[r2SCAN] Nb2Cr6Sn (Immm): mean distance from Cr to its 14 nearest neighbours = 2.781 Å